Calculated properties

Crystal, Symmetry, System, Method, Remark, Result, lab value
NiPt3, P63/mmc, "(10-11) surface, ending in NiPt over 2 Pt", r2SCAN meta-GGA, -, work function 5.16 eV, -
CuAu-I ordered In0.5Ga0.5As, -, "Si(Ga)-Va(In), atomically ordered alloy", HSE06 hybrid DFT, Si_Ga–v_In(-1) can rearrange into a lower defect; Si_Ga–v_In can rearrange into a lower defect, net spin moment (charge -1) 1 μB, -
Ca2ZnAsN(001), No. 11, terminated by Ca over As, r2SCAN meta-GGA, -, surface energy 0.75 J/m², -
MoxMn1−xO2 (x = 0.25), No. 136, random substitutional alloy, r2SCAN+U, -, mean nearest neighbour distances (Mo–O) 1.96 Å; mean nearest neighbour distances (Mn–O) 1.94 Å, -
PuSi(210), No. 62, terminated by Si over Pu, r2SCAN meta-GGA, -, outer atoms move out from slab middle (Si) -0.07 Å, -
Cu2MnSiSe4(010), No. 31, "terminated by 2 Se over 2 Cu, from the bulk band edges", HSE06 hybrid DFT, -, electron affinity 3.52 eV, -
Pd2HfIn(100), No. 225, terminated by 2 Pd over HfIn, r2SCAN meta-GGA, -, work function 4.49 eV, -
ordered Hf0.25Zr0.75O2, No. 121, "neutral Va(O) center, under O-rich conditions, 8i site with fractional coordinates 0.25, 0.25, 0.85", r2SCAN meta-GGA, -, formation energy 6.21 eV, -
15R-SiC, R3m, "(11-20) surface, ending in SiC over SiC, from the bulk band edges", r2SCAN meta-GGA, -, electron affinity 3.78 eV, "SiC (4H, P63mc): electron affinity 3.2 eV"
Cs2GeCl6, No. 225, Va(Cs) center, r2SCAN+rVV10 with HSE06 band edges, -, zero phonon line (electron capture at charge 0) 1.89 eV; relaxation energy (electron capture at charge 0) 1.46 eV; mean phonon energy (electron capture at charge 0) 30 meV; lower bound on the Huang Rhys factor (electron capture at charge 0) 48.5; classical barrier to nonradiative capture (electron capture at charge 0) 0.03 eV, -
C6H4N4O3Zn, No. 14, "Va(H) center, 4e Wyckoff site, (x, y, z) = (0.47, 0.63, 0.23)", r2SCAN+rVV10 with HSE06 band edges, further charges may be stable, unpaired electrons (charge +1) 0.00; unpaired electrons (charge 0) 1; unpaired electrons (charge -1) 0.00, -
Ga27As26N, No. 1, "Si(Ga) center, 1a site (0.26, 0.52, 0.93), most favorable growth conditions for the defect", r2SCAN with HSE06 band edges, -, formation energy with Fermi level at valence band top (charge +1) 1.52 eV; formation energy with Fermi level at valence band top (charge 0) 2.58 eV, -